Computed values

Hf3S2Se3Te in P3m1, -2.4% equibiaxial strain in (0001), other strain components zero by LDA -> density of states N(E) averaged over approximately EF ± 0.2 eV 0.196 states/eV per atom, strain energy per atom 13.08 meV atom⁻¹, avg. in-plane stress (+ = tension) -4.146 GPa
LuAu2In2 in I4/mmm by r2SCAN (remark: doubtful) -> density of states N(E) averaged over approximately EF ± 0.2 eV 0.421 states/eV per atom
In4AsSb3 in R3m by HSE06 -> density of states N(E) averaged over approximately EF ± 0.2 eV 0.026 states/eV per atom
Cd3IrAu2 in P4/mmm by HSE06 -> density of states N(E) averaged over approximately EF ± 0.2 eV 0.242 states/eV per atom
ZnPbAs2 in I-42d, P = 2 GPa by r2SCAN+rVV10 -> density of states N(E) averaged over approximately EF ± 0.2 eV 0.023 states/eV per atom
LaSn2Ge2 in P-3m1 by LDA -> density of states N(E) averaged over approximately EF ± 0.2 eV 0.608 states/eV per atom
AuAg2In in I4/mmm by HISS -> density of states N(E) averaged over approximately EF ± 0.2 eV 0.246 states/eV per atom, avg. Fermi velocity vF 14.22 10⁵ m/s
WTa2Pt in P4/mmm by rev-vdW-DF2 -> density of states N(E) averaged over approximately EF ± 0.2 eV 0.809 states/eV per atom, avg. Fermi velocity vF 3.891 10⁵ m/s
MnPt5 in Cmmm by HSE03 -> density of states N(E) averaged over approximately EF ± 0.2 eV 0.524 states/eV per atom, spin polarisation of the electronic states near the Fermi level 13.63 %, largest local magnetic moment (spin contribution) 4.351 μ_B
TaMo2Mn in Immm by LDA -> density of states N(E) averaged over approximately EF ± 0.2 eV 0.708 states/eV per atom, avg. Fermi velocity vF 5.180 10⁵ m/s
HfTiMoCu in F-43m by PBEsol -> density of states N(E) averaged over approximately EF ± 0.2 eV 0.751 states/eV per atom, avg. Fermi velocity vF 3.773 10⁵ m/s, VRH shear modulus G 61.97 GPa, isotropic Young's modulus in the Voigt–Reuss–Hill (VRH) scheme 165.0 GPa, elastic tensor component C11 225.6 GPa, elastic tensor component C12 132.1 GPa
CaCrMnP2 in I-4m2, +3% biaxial strain in the (100) plane, other dimensions held by SCAN+rVV10 -> density of states N(E) averaged over approximately EF ± 0.2 eV 0.498 states/eV per atom, spin polarisation of the electronic states near the Fermi level -32.03 %, largest local magnetic moment (spin contribution) 2.172 μ_B